Calculated properties

According to DFT (r2SCAN), KCaN (space group P4/nmm) has a mass per unit volume of 2.48 g/cm^3, an energy above the convex hull of competing phases of 207 meV/atom and a cohesive energy of 2.94 eV per atom. In the lab, GaS (P63/mmc) shows a density of 3.86 g/cm³ (hexagonal (lamellar)). At the DFT (r2SCAN) level, beta-gallium(II) sulfide (space group P6_3/mmc) shows a mass per unit volume of 3.75 g/cm^3, an energy above the convex hull of competing phases of -94 meV/atom and a cohesive energy of 3.67 eV per atom. According to r2SCAN+rVV10, RhSBr5 (space group P-1) has a mass per unit volume of 4.41 g/cm^3, an energy above the convex hull of competing phases of 14 meV/atom and a cohesive energy of 2.66 eV per atom. At the DFT (r2SCAN) level, Li2NiAs (space group P4/nmm) shows a mass per unit volume of 4.89 g/cm^3, an energy above the convex hull of competing phases of 144 meV/atom, a cohesive energy of 3.15 eV per atom and a density of states at the Fermi level of 0.43 per eV per atom. At the DFT-PBE level, K3CoS3 (space group C2/m) shows a mass per unit volume of 2.27 g/cm^3, an energy above the convex hull of competing phases of 25 meV/atom and a cohesive energy of 3.26 eV per atom. At the DFT (r2SCAN) level, GdCmO3 (space group P-3m1) shows a mass per unit volume of 10.28 g/cm^3, an energy above the convex hull of competing phases of 22 meV/atom and a cohesive energy of 6.85 eV per atom. At the DFT-PBE level, Y2Ta7Ru3B8 (space group Pmmm) shows a mass per unit volume of 11.92 g/cm^3, an energy above the convex hull of competing phases of 36 meV/atom, a cohesive energy of 7.44 eV per atom and a density of states at the Fermi level of 0.29 per eV per atom. According to DFT (r2SCAN), CsLiTe2 (space group I4/mcm) has a mass per unit volume of 4.10 g/cm^3, an energy above the convex hull of competing phases of 80 meV/atom and a cohesive energy of 2.64 eV per atom. At the DFT (r2SCAN) level, Ba3Ge2O7 (space group C2) shows a mass per unit volume of 5.46 g/cm^3, an energy above the convex hull of competing phases of 48 meV/atom and a cohesive energy of 5.39 eV per atom. At the DFT (r2SCAN) level, Mn2Fe2Ge (space group P4/nmm) shows a mass per unit volume of 7.39 g/cm^3, an energy above the convex hull of competing phases of 118 meV/atom, a cohesive energy of 3.93 eV per atom and a density of states at the Fermi level of 0.55 per eV per atom. At the r2SCAN+rVV10 level, Cs2Be2O(P2O7) (space group C2/m) shows a mass per unit volume of 3.99 g/cm^3, an energy above the convex hull of competing phases of 120 meV/atom and a cohesive energy of 5.43 eV per atom. According to r2SCAN+rVV10, LiCdBi (space group F-43m) has a mass per unit volume of 6.89 g/cm^3, an energy above the convex hull of competing phases of -38 meV/atom, a cohesive energy of 2.15 eV per atom and a density of states at the Fermi level of 0.00 per eV per atom. According to DFT (r2SCAN), Li2La2Sb3As (space group P4mm) has a mass per unit volume of 5.96 g/cm^3, an energy above the convex hull of competing phases of 12 meV/atom, a cohesive energy of 3.79 eV per atom and a density of states at the Fermi level of 0.15 per eV per atom. According to r2SCAN+rVV10, BaCuTeO4 (space group Cc) has a mass per unit volume of 5.79 g/cm^3, an energy above the convex hull of competing phases of 137 meV/atom and a cohesive energy of 4.52 eV per atom. According to DFT-PBE, LiCaPtSb (space group F-43m) has a mass per unit volume of 7.75 g/cm^3, an energy above the convex hull of competing phases of 118 meV/atom, a cohesive energy of 3.70 eV per atom and a density of states at the Fermi level of 0.04 per eV per atom. At the DFT (r2SCAN) level, CsBaAg4 (space group P6/mmm) (spin-paired calculation) shows a mass per unit volume of 5.93 g/cm^3, a cohesive energy of 2.47 eV per atom and a density of states at the Fermi level of 0.31 per eV per atom. According to DFT-PBE, UPd2Al3 (space group P6/mmm) has a mass per unit volume of 8.31 g/cm^3, an energy above the convex hull of competing phases of 75 meV/atom, a cohesive energy of 4.58 eV per atom and a density of states at the Fermi level of 0.94 per eV per atom. According to vdW-DF3-opt2, SrCaBr4 (space group R-3m) has a mass per unit volume of 3.65 g/cm^3 and an energy above the convex hull of competing phases of 40 meV/atom. According to r2SCAN+U, AgNiF4 (space group I-4m2) has a mass per unit volume of 4.85 g/cm^3 and an energy above the convex hull of competing phases of 126 meV/atom. According to DFT-PBE, Li9Si2 (space group R-3m) has a mass per unit volume of 1.18 g/cm^3, an energy above the convex hull of competing phases of 22 meV/atom, a cohesive energy of 2.33 eV per atom and a density of states at the Fermi level of 0.32 per eV per atom. At the DFT (r2SCAN) level, LaNiSi2 (space group Cmcm) shows a mass per unit volume of 5.85 g/cm^3, a cohesive energy of 5.31 eV per atom and a density of states at the Fermi level of 0.41 per eV per atom. According to DFT-PBE, KNbSe2 (space group P6_3/mmc) has a mass per unit volume of 5.18 g/cm^3, an energy above the convex hull of competing phases of 29 meV/atom and a cohesive energy of 4.28 eV per atom. At the DFT (r2SCAN) level, TiFe2P2 (space group Pnma) shows a mass per unit volume of 6.20 g/cm^3, an energy above the convex hull of competing phases of 115 meV/atom and a cohesive energy of 4.81 eV per atom. At the DFT (r2SCAN) level, LiCr5S8 (space group C2/m) shows a mass per unit volume of 3.61 g/cm^3, an energy above the convex hull of competing phases of 83 meV/atom, a cohesive energy of 4.08 eV per atom and a density of states at the Fermi level of 0.31 per eV per atom.